Simulation summary

Compound & Space group & Functional & Remark & Result \\
\hline
CuAgAsO3 & Pc & r²SCAN & doubtful & hole mass (harmonic mean over directions) 2.118 m_e \\
RuCo$_{4}$NiTi$_{2}$ intermetallic & R-3m, No. 166 & RPA@PBEsol & doubtful: it includes the strain energy of another functional's geometry & energy of formation -0.10 eV/atom \\
LiZrIrSn intermetallic & F-43m, No. 216 & LDA & - & elastic constant C44 108.5 GPa; Poisson's ratio (Hill average) 0.284; longitudinal speed of sound in a polycrystal 5.054 km/s; transverse speed of sound in a polycrystal 2.775 km/s; elastic Debye temperature 364.8 K \\
Mo$_{3}$S$_{2}$Te$_{4}$ & P3m1, No. 156 & optPBE-vdW & - & theoretical band gap 0.00 eV \\
InAl3PAs3 & P3m1 & PET-MAD-S 1.6 (machine-learned potential) & - & elastic constant C44 29.66 GPa; Poisson's ratio (Hill average) 0.272; Vickers hardness (empirical estimate) 5.492 GPa; longitudinal speed of sound in a polycrystal 5.413 km/s; transverse speed of sound in a polycrystal 3.027 km/s; elastic Debye temperature 349.7 K \\
CsLaSeTe & R3m, No. 160 & HSEsol & - & theoretical smallest direct gap 2.802 eV \\
CaPb$_{2}$O$_{5}$ (calcium lead oxide) & P-1, No. 2 & MGGAC & - & median energy of the optical transitions 6.000 eV \\
ZnAs2F12 & P-1 & rev-vdW-DF2 & without LO-TO splitting & top optical phonon 726 cm-1 \\
Ag$_{2}$CoSiTe$_{4}$ & I-42m, No. 121 & HSE06 & - & largest spin moment on one atom 2.500 μB \\
CsRbMgI4 & Cmcm & B1WC & doubtful: it includes the strain energy of another functional's geometry & energy relative to the I4mm order 0.352 meV/atom \\
RbBaRhF$_{6}$ (rubidium barium rhodium fluoride) & F-43m, No. 216 & r²SCAN & - & theoretical band gap 2.71 eV \\
Mg$_{2}$AgGaSeO$_{3}$ & Cm, No. 8 & PBEsol & - & elastic Debye temperature 304.1 K \\